First-principles data

BaFeO₃ (I4/mmm) | DFT-HSE06 | E_form -1.99 eV per atom
Ce₃Pd₄H₁₂ (Im-3m) | DFT-r2SCAN | E_form -0.47 eV per atom
Hf₉C₂N₈ (P-1) | DFT-r2SCAN | E_form -1.76 eV per atom
Na4LiCu5O6F2 (P21/m) | r2SCAN+U | E_form -1.50 eV per atom